Crystal	Case	Theory	Remark	Isotropic ⁹¹Zr HFCC [MHz]
baddeleyite (ZrO₂)	carbon-for-oxygen substitution (CO), charge +2, spin 1, on the O site with 3 Zr at a mean 2.09 Å, about C1 symmetry, nucleus: Zr with 6 O at 2.03 to 2.32 Å and 1 C at 2.44 Å, 2.44 Å from the atom with the most spin	DD-PBE0 on HSE06 geometries	this charge is never the stable one; the ground state is unsure; the isotropic part is numerically unsure by about 3 MHz; the isotropic part lacks core polarization	-25.9